r2SCAN meta-GGA predicts that Cs$_2$KNbF$_6$ (space group I4/mmm, tetragonal) (remark: the magnetic order is undecided) has a largest site-resolved magnetic moment of 1.00 Bohr magnetons and a magnetisation μ$_{0M}$ of 0.12 T.

HSE06 hybrid DFT predicts that GeSi$_3$ (space group P$\bar{3}$m1, trigonal) has a computed electronic band gap of 0.58 eV.

HSE06 hybrid DFT gives NaIr3GaAl2 (space group P4/nmm) a computed electronic band gap of 0.00 eV.

r2SCAN meta-GGA gives the (010) facet of SrLaAlO$_4$ (space group Cmcm, orthorhombic) an ionisation energy of 4.14 eV.

B3LYP gives Sr15Cu32MgO32 (space group C2) a computed electronic band gap of 3.43 eV.

DD-r²SCANH gives beta-Al2TiO5 (space group Cmcm) an E$_g$^dir − E$_g$ (DD-r2SCANH) of 0.26 eV.

derived from HSE06, and from the study of self-trapping (r²SCAN, with the carrier's self-interaction removed), with any spin-orbit correction predicts that K$_8$Zn$_4$Ge$_4$O$_{15}$(O$_2$) (space group P2$_1$, monoclinic) has a computed energy gap, corrected for any spin-orbit coupling, minus the depth of the self-trapped hole (STH) state measured from the VBM of 1.65 eV.

HSE06+D3 gives NbW2S5Cl (space group R3m) a magnetization M of 0.00 Bohr magnetons per atom.

the study of doping limits (r²SCAN, against HSE06's band edges) predicts that Cu$_2$In$_2$TeS$_3$ (space group C2, monoclinic) has an n-type Fermi-level pinning position below the conduction band edge of -0.15 eV and a p-type doping limit relative to the valence band maximum of -0.12 eV.

a hydrogen-like model (on r²SCAN+rVV10's band mass) predicts that a La-on-Ca substitution (La$_{Ca}$) in CaPbCdF$_6$ (space group P$\bar{3}$m1, trigonal) (remark: a hydrogen-like estimate) has an E$_C$ − E$_D$ of the dopant (HSE06) of 0.08 eV and a HSE06-calculated depth ΔE of the deepest defect level from the closer of E$_c$ and E$_v$ of 0.08 eV.

a learned potential, on a structure that the potential relaxed and DFT didn't predicts that YH$_3$CO$_5$ (space group P2$_1$, monoclinic) has a volume after relaxation with a machine-learning interatomic potential instead of DFT of 8.97 A^3/atom, an E$_f$ (MLIP energy and geometry, not DFT-relaxed) of -1.981 eV per atom and a MLP-predicted formation energy with respect to competing phases for a structure relaxed by the MLP only, without DFT of 63 meV per atom.

HSE06 hybrid DFT gives UB$_4$O$_8$ (space group C2/c, monoclinic) a ΔE$_f$ of -2.79 eV per atom.

HSE06 hybrid DFT predicts that Na$_6$(BO$_4$)(BO$_3$) (space group P2$_1$, monoclinic) has a V/N of 12.0 A^3/atom.

r²SCAN+rVV10 gives PdSb$_2$(PO$_4$)$_2$(P$_2$O$_7$)$_2$ (space group R$\bar{3}$, rhombohedral) a volumetric mass density of 3.80 g/cc, an energy above the convex hull of competing phases of 26 meV per atom and a cohesive energy per atom of 4.96 eV per atom.

r2SCAN meta-GGA predicts that La$_{11}$Cr$_4$HfN$_{20}$ (space group P4, tetragonal) has a volumetric mass density of 6.79 g/cc, an energy above the convex hull of competing phases of 78 meV per atom, a cohesive energy per atom of 5.78 eV per atom and a DOS at E$_F$ of 0.20 per eV per atom.

r2SCAN meta-GGA predicts that Ru$_3$ZnAl$_5$ (space group Fdd2, orthorhombic) has an average energy of a set of vacancies of 2.13 eV.

r2SCAN meta-GGA gives NbNi$_4$IrCuTe$_2$ (space group I$\bar{4}$m2, tetragonal) a ΔE$_f$ of -0.19 eV per atom.

r²SCAN+rVV10 gives Bi$_2$S (space group P$\bar{3}$m1, trigonal) a volumetric mass density of 8.27 g/cc, a cohesive energy per atom of 2.92 eV per atom and a DOS at E$_F$ of 0.097 per eV per atom.

r²SCAN+U+rVV10 predicts that the (211) facet of Cu$_6$SnO$_8$ (space group Fm$\bar{3}$m, cubic) (remark: may be polar) has a surface energy of 1.45 J/m2.

r2SCAN meta-GGA predicts that Ir$_5$Si$_4$ (space group P2/m, monoclinic) has a ΔE$_f$ of -0.56 eV per atom.

r²SCAN+U+rVV10 gives the (110) facet of CaCu$_2$O$_4$ (space group I4$_1$/a, tetragonal) a surface energy of 1.70 J/m2.

DFT-LDA predicts that Si$_5$O(AsO$_4$)$_6$ (space group R$\bar{3}$, rhombohedral) has a V/N of 12.8 A^3/atom.

optB86b-vdW gives La$_3$O$_3$(OH)Se (space group R$\bar{3}$m, rhombohedral) a volumetric mass density of 5.93 g/cc and an energy above the convex hull of competing phases of 12 meV per atom.

evGW0 gives LaBiO$_2$Te (space group I4mm, tetragonal) a computed electronic band gap of 1.76 eV.

r2SCAN meta-GGA predicts that Co$_3$NiIr$_2$ (space group C2/m, monoclinic) has a V/N of 12.2 A^3/atom.

r2SCAN meta-GGA gives the (331) facet of TaMnRu$_2$ (space group Fm$\bar{3}$m, cubic) a workfunction of 4.30 eV.

r2SCAN meta-GGA gives TiO (space group R$\bar{3}$, rhombohedral) a largest site-resolved magnetic moment of 0.19 Bohr magnetons, a magnetisation μ$_{0M}$ of 0.18 T, a magnitude of the spin polarisation P at the Fermi energy of 99 % and a ferromagnetic stabilization energy relative to the lowest competing magnetic order of 5.5 meV per magnetic atom.

r2SCAN meta-GGA gives MgAl$_2$C$_2$ (space group P6$_3$mc, hexagonal) a volumetric mass density of 2.79 g/cc, an energy above the convex hull of competing phases of -39 meV per atom and a cohesive energy per atom of 5.02 eV per atom.

r2SCAN meta-GGA predicts that Fe$_7$AlB$_6$ (space group Amm2, orthorhombic) has a magnetization M of 1.00 Bohr magnetons per atom.

r2SCAN meta-GGA predicts that MgHfZr$_2$N$_4$ (space group I4/mmm, tetragonal) has a bulk modulus of 244 GPa.

a learned potential, on slabs that it relaxed and DFT didn't predicts that Nb$_4$W$_5$ (space group Im$\bar{3}$m, cubic) has a weighted surface energy ⟨γ⟩ from the Wulff construction (slabs optimised with an ML potential, not with DFT) of 3.26 J/m2, a fractional contribution of the dominant facet family to the Wulff surface area, using MLFF-relaxed rather than DFT-relaxed slabs of 80 %, an equilibrium morphology flatness from MLFF-optimised slabs without DFT re-optimisation of 1, a Wulff shape elongation (MLIP-relaxed slabs, no DFT relaxation) of 1 and an ECS sphericity from MLFF-relaxed slabs without DFT relaxation of 0.94.

r²SCAN+rVV10 gives wurtzite BeTe (space group P6$_3$mc, hexagonal) a modulus of rigidity (G) of 43 GPa and a Young modulus of 104 GPa.